- ordered NbS0.5Se1.5 in P3m1, No. 156: LDA density of states within about 0.2 eV of the Fermi level 0.920 states/eV per atom